DFT results

Q: What does r²SCAN give for Nb₄C₅ (I4/m)?
A: The density of states within about 0.4 eV of the Fermi energy is 0.374 states/eV per atom.

Q: What does r²SCAN give for Fe₂GaAl (Fm3̄m)?
A: The density of states within about 0.4 eV of the Fermi energy is 1.073 states/eV per atom, the spin polarisation in the vicinity of the Fermi level is -72.47 % and the largest local spin magnetic moment μ_spin is 2.418 μB.

Task: estimate the DFT-LDA result for Y8Ge5Sn (I-4).
Answer: density of states within about 0.4 eV of the Fermi energy 0.449 states/eV per atom

Q: What does HISS give for the Ge_As defect (next to 3 Mo and 1 Nb) in MoNbAs₃ (C2/m) (1 in 18)?
A: The density of states within about 0.4 eV of the Fermi energy is 0.310 states/eV per atom.

Task: estimate the r²SCAN result for the Sn_Ga defect in AuAg₄Ga (Amm2) (1 in 6).
Answer: density of states within about 0.4 eV of the Fermi energy 0.263 states/eV per atom

Task: estimate the SOGGA result for the Cd_Sb defect in Pd₇SnSb₂ (Fmmm) (1 in 6).
Answer: density of states within about 0.4 eV of the Fermi energy 0.341 states/eV per atom

Q: What does HSE give for Rh substituting for Co (site 1 of 3) in UCo3 (C2/m) (1 in 27)?
A: The density of states within about 0.4 eV of the Fermi energy is 0.768 states/eV per atom.

Q: What does HSE give for a neutral N vacancy in MgZr3N (Pm-3m) (35-atom cell)?
A: The density of states within about 0.4 eV of the Fermi energy is 0.498 states/eV per atom.